Nb3Rh [P4/mmm]; r2SCAN; lattice constant a 4.531 Å; lattice constant c 3.273 Å
beta-zinc(II) oxalate, Ag_Zn, 1 out of 4; r²SCAN+rVV10; net spin moment of the cell 1 μB; largest spin moment on one atom 0.496 μB
CsScMnBr6 (11-20) surface [P312], thickness t = 13.6 Å; PBEsol; ionization energy 5.8 eV
Ru5Rh3Co4 [P3m1]; r2SCAN; density of states within about 0.4 eV of the Fermi level 0.980 states/eV per atom; spin polarisation near the Fermi level -15.83 %; largest spin moment on one atom 2.054 μB